DFT results

When a surface Ir atom (bonded to 9 Ir, and to C of the adsorbate; 1.0 Å below the adsorbate-free surface's top heavy atom) beside intact adsorbed CF2 on p(2×2)-O/Ir(111) (0.25 ML, fcc hollow) (coverage 0.98 per nm²) is calculated with RPBE ΔSCF on r²SCAN+rVV10 geometries (remark: its lab check passed, but had no case like this; at best metastable, as a reacted form is lower), the core-level Ir 4f7/2 binding energy (from the Fermi level, calibrated to one measured line) is 60.91 eV and the core-level Ir 4f7/2 binding-energy shift (relative to the substrate's own line) is 0.10 eV.